First-principles data

## SnCuO2 (space group #129)
DFT-PBEsol results
density of states within about 0.2 eV of the Fermi level: 0.336 states/eV per atom

## HfGeSi2N4O2 (space group #1)
MACE-MPA-0 (machine-learned potential) results
shear modulus (Hill average): 45.55 GPa
Young's modulus (Hill average): 117.1 GPa
Poisson's ratio (Hill average): 0.286
longitudinal speed of sound in a polycrystal: 5.718 km/s
transverse speed of sound in a polycrystal: 3.132 km/s
elastic Debye temperature: 430.0 K

## PbLaLiP2 (space group #47), -2.25% biaxial strain parallel to (001), zero out-of-plane strain
DFT-PBE results
mean distance to the nearest neighbour: 2.674 Å
shortest distance from Pb to its first shell of neighbours: 2.855 Å
longest distance from Pb to its first shell of neighbours: 2.935 Å

## Ba2H3NO6 (space group P-62m), +2% uniaxial strain along [0001]
PET-MAD-S 1.6 (machine-learned potential) results
energy relative to the unstrained cell: 1.331 meV/atom
uniaxial stress, positive in tension: 1.605 GPa

## RuCu (space group P4/mmm)
MACE-MPA-0 (machine-learned potential) results
lowest optical phonon at the zone centre (negative if imaginary): 149.6 cm⁻¹

## cubic PbTiO3 (space group Pm-3m), at 10 GPa
DFT-HSE06 results
theoretical band gap: 2.61 eV

## V2ZrNbSi4 (space group #25)
DFT-r2SCAN results
density: 5.462 g/cm³
mean distance to the nearest neighbour: 2.515 Å
lattice constant a: 3.548 Å
lattice constant b: 7.199 Å
lattice constant c: 4.741 Å
mean distance from the Nb site to its 12 nearest neighbours: 2.833 Å

## PdPtTe2Se2 (space group #6), uniaxial ε_[010] = +2.4%, ε_⊥ = 0
MACE-MPA-0 (machine-learned potential) results
energy relative to the unstrained cell: 4.977 meV/atom
uniaxial stress, positive in tension: 2.791 GPa

## B4P2AsSb (space group #8)
DFT-r2SCAN results
shear modulus (Hill average): 133.2 GPa
Young's modulus (Hill average): 303.6 GPa
Poisson's ratio (Hill average): 0.140
Vickers hardness (empirical estimate): 20.11 GPa
longitudinal speed of sound in a polycrystal: 8.336 km/s

## Ga2LiNaSe4 (space group #20)
DFT-PBEsol results
remark: without LO-TO splitting
top optical phonon: 302 cm⁻¹

## ReW3S8 (space group #25), uniaxially strained by +2.4% along [001]
GFN1-xTB (tight binding) results
remark: doubtful: it relaxed to a cell whose proportions differ from the given one's by over 8%
volume: 17.4 Å³ per atom

## Sn5CdS6 (space group #35)
HSE06@PBE results
theoretical smallest direct gap: 0.752 eV

## Al2CoMn (space group #123)
DFT-r2SCAN results
net moment: 0.62 μB per atom

## delta-TaN
DFT-r2SCAN results
remark: doubtful; without LO-TO splitting
top optical phonon: 356 cm⁻¹

## SrPbTiSnO6 (space group P4mm), on the lattice of BaSrTiSnO6
DFT-PBEsol results
mean distance to the nearest neighbour: 2.107 Å
mean distance from the Pb site to its 12 nearest neighbours: 2.902 Å

## ordered Hg0.25Zn0.75S (space group #115)
PBE+D3(BJ) results
lowest optical phonon at the zone centre (negative if imaginary): 35.06 cm⁻¹

## Sr5Sb3O12 (space group #2), uniaxially strained by -0.8% along [010]
MACE-MPA-0 (machine-learned potential) results
volume: 14.7 Å³ per atom

## GeSi2O6 (space group #5)
DFT-PBEsol results
mean electron mass: 0.54 electron masses

## FeVN2 (space group #115)
DFT-PBE results
energy of formation: -0.50 eV per atom

## K2HN (space group R3m)
DFT-PBEsol results
theoretical band gap: 0.57 eV

## Sn2Ni2Cu3Ag (space group #160), at p = 2.5 GPa
DFT-PBE results
change in volume: -1.956 %

## In4VLa3 (space group #63)
DFT-PBE results
lattice constant a: 10.31 Å
lattice constant b: 8.193 Å
lattice constant c: 10.93 Å

## Pb2Rh3S2 (space group #166)
DFT-PBEsol results
density of states within about 0.2 eV of the Fermi level: 0.531 states/eV per atom

## VFeCa2O6 (space group #123)
DFT-PBE results
density: 4.306 g/cm³
mean distance to the nearest neighbour: 2.026 Å
lattice constant a: 3.798 Å
lattice constant c: 7.563 Å
mean distance from the V site to its 6 nearest neighbours: 1.884 Å